First-principles data

crystal; case; method; remark; result
amorphous HfO2 with 6.7 F per nm²; F atom (bonded to Hf of the surface) of intact adsorbed ClF3, coverage 0.84 per nm²; HSE06 ΔSCF on r²SCAN+rVV10 geometries; "not checked against measurements; one small patch, and a learned potential made the glass; the surface is metastable, as it has a lower form; partly dissociated, with a bond stretched by over 18%; at best metastable, as a reacted form is lower"; F 1s BE relative to that of F bound to Cl in ClF3 vapor (1.71 Å from the adjacent heavy atom) -2.69 eV
bare monoclinic ZrO2(-111); "F atom (bonded to S; one of 5 alike) of intact adsorbed SF6, coverage 0.75 per nm²"; HSE06 ΔSCF on r²SCAN+rVV10 geometries; "not checked against measurements; less sure, as electrons probably drifted into a level that the hole pulls down"; chemical shift ΔE_b of the fluorine 1s binding energy relative to fluorine bonded to sulfur in SF6 vapour -0.34 eV
bare (0001) face of beta-Si3N4; "F atom (in F3Si; bonded to Si, and to Si of the surface) of reacted SiF4 (split into F3Si (on N and Si) and F (on Si)), θ = 0.67 nm⁻²"; PBEsol ΔSCF on r²SCAN+rVV10 geometries; "not checked against measurements; the surface is metastable, as it has a lower form; other products may be lower"; chemical shift ΔE_b of the fluorine 1s binding energy relative to fluorine bonded to silicon in SiF4 vapour 0.09 eV
bare MgO (100) substrate; F atom (bonded to 3 Mg of the surface) of reacted XeF2 (split into Xe (with no bond to the surface) and 2 × F (on Mg)), θ = 0.71 nm⁻²; r²SCAN ΔSCF on r²SCAN+rVV10 geometries; "not checked against measurements; other products may be lower"; "chemical shift ΔE_b of the fluorine 1s binding energy relative to fluorine bonded to xenon in XeF2 vapour -1.91 eV; initial-state contribution to the F 1s core-level shift relative to F bonded to Xe in gas-phase XeF2 -1.35 eV; screening contribution to the F 1s binding energy shift with respect to F bound to Xe in gaseous XeF2 -0.56 eV"
bare Cu(111) surface; "F atom (bonded to S; F-S 1.69 Å; one of 2 alike) of intact adsorbed SF4, θ = 1.14 nm⁻²"; r²SCAN ΔSCF on r²SCAN+rVV10 geometries; not checked against measurements; "ΔE_B(F 1s) + Φ(adsorbate-free surface), relative to gaseous SF4 F bonded to S at 1.66 Å -2.94 eV; initial-state part of the F 1s shift (relative to F bonded to S in gaseous SF4, F-S 1.66 Å, after adding the adsorbate-free surface's work function) 0.28 eV; final-state (screening) part of the F 1s shift (relative to F bonded to S in gaseous SF4, F-S 1.66 Å, after adding the adsorbate-free surface's work function) -3.22 eV"
bare AlN(10-10); "F atom (in BF2; bonded to B, and to Al of the surface) of reacted BF3 (split into BF2 (on Al and N) and F (on Al)), coverage 1.08 per nm²"; PBEsol ΔSCF on r²SCAN+rVV10 geometries; "not checked against measurements; other products may be lower"; chemical shift ΔE_b of the fluorine 1s binding energy relative to fluorine bonded to boron in BF3 vapour -1.58 eV